Simulation summary

We ran LAK on VSn (space group P6/mmm) (remark: doubtful: it includes the strain energy of another functional's geometry) and found that its energy of formation is 0.01 eV per atom.